Calculated properties

r2SCAN predicts that the recoil ejection of F from the surface of Si(111), with one Cl on each top Si atom, then modified (Cl replaced by F: 0.9 per nm²) (kick along the outward normal to the F atom, which has 1 F-Si bond to the surface and lies 0.46 Å below the highest atom, 1.15 nm² cell at 0 K) has a bond length d_F–Si to the substrate before the impulse of 1.61 Å and an atoms-in-molecules (AIM) charge on the kicked F before the impulse of -0.85 e.